PdPt3Si4 [P-1]
functional: r²SCAN
electronic density of states near the Fermi level (within about 0.4 eV): 0.233 states/eV per atom
ΔE vs. Pm order: -2.790 meV atom⁻¹

Cd6Ni [R-3m]
functional: r²SCAN
calculated band gap: 0.00 eV

BaCaHf2O6 [Amm2]
functional: mBJ
electron effective mass: 0.83 m_e

NSc3 [R-3c], -1.5% biaxial strain in the (10-10) plane
functional: r²SCAN
c lattice constant: 15.48 Å
density: 3.456 g/cc
nearest-neighbor distance averaged over all atoms: 2.230 Å
minimum distance from N to its nearest neighbors: 2.221 Å
longest N–X distance (X = first-shell neighbor): 2.256 Å
out-of-plane strain ε⊥ for the (10-10) orientation: 1.134 %